Calculated properties

formula; case; functional; remark; result
amorphous SiO2 with 4.1×10¹⁴ OH/cm²; "H2 adsorbed on a full inhibitor layer of acetic acid (bound by AcOH + OH* → C2H3O2* + H2O; 3.4 per nm²), 1.45 nm² cell"; transition-state theory on r2SCAN+rVV10; "this method missed its lab check on layers' densities and losses; one patch of a glass that a learned potential made; the slab has a lower form"; "Arrhenius activation energy of molecular desorption (250 °C) 0.00 eV; log10 of the prefactor of molecular desorption in s⁻¹ (250 °C) 12.9; log10 of the rate constant of molecular desorption in s⁻¹ (150 °C) 12.8; log10 of the rate constant of molecular desorption in s⁻¹ (250 °C) 12.8; log10 of the rate constant of molecular desorption in s⁻¹ (350 °C) 12.8; log10 of the rate constant of molecular desorption in s⁻¹ (450 °C) 12.8"
amorphous Si3N4 with 4.3 NH2 and 4.3 NH per nm²; "(cyclopentadienyl)tris(dimethylamido)hafnium adsorbed on a full inhibitor layer of 2,2,6,6-tetramethyl-3,5-heptanedione (enol) (bound by Hthd + NH2* → C11H19O2* + NH3; 1.7 per nm²), less one molecule per cell,, 1.16 nm² cell"; transition-state theory on HSE06-D3(BJ)//r2SCAN+rVV10; "not checked against measurements; one patch of a glass that a learned potential made; the reference layer relaxed to a lower form; the slab has a lower form; with estimated vibrations"; "Arrhenius activation energy of molecular desorption (250 °C) 0.87 eV; log10 of the rate constant of molecular desorption in s⁻¹ (150 °C) 8.7; log10 of the rate constant of molecular desorption in s⁻¹ (250 °C) 10.7; log10 of the rate constant of molecular desorption in s⁻¹ (350 °C) 12.0"
bare W(110); "HfCl4 adsorbed on a full inhibitor layer of trimethoxy(phenyl)silane (bound by SiPh(OMe)3 → SiC9H13O3* + ½ H2; 1.3 per nm²), less one molecule per cell,, 1.48 nm² cell"; transition-state theory on r2SCAN+rVV10; "not checked against measurements; with estimated vibrations"; "Arrhenius activation energy of molecular desorption (250 °C) 3.08 eV; log10 of the prefactor of molecular desorption in s⁻¹ (250 °C) 18.3; log10 of the rate constant of molecular desorption in s⁻¹ (150 °C) -18.4; log10 of the rate constant of molecular desorption in s⁻¹ (250 °C) -11.4; log10 of the rate constant of molecular desorption in s⁻¹ (350 °C) -6.6"